DFT results

crystal; system; functional; remark; activation energy of non-dissociative desorption at 250 °C (Arrhenius) [eV]; log10 of the desorption prefactor of the molecularly adsorbed species in s⁻¹ at 250 °C; log10 of the molecular desorption rate constant in s⁻¹ at 150 °C; log10 of the molecular desorption rate constant in s⁻¹ at 250 °C; log10 of the molecular desorption rate constant in s⁻¹ at 350 °C
amorphous HfO2 with 6.7 OH per nm²; "HfCl4 adsorbed on a full inhibitor layer of butylamine (bound by BuNH2 + OH* → C4H10N* + H2O; 4.2 per nm²), 1.19 nm² cell"; transition-state theory on r2SCAN+rVV10; "not checked against measurements; it binds more strongly between the inhibitors; one patch of a glass that a learned potential made; rates may be too high at low temperature; with estimated vibrations"; 0.76; 18.2; 9.1; 10.9; 12.0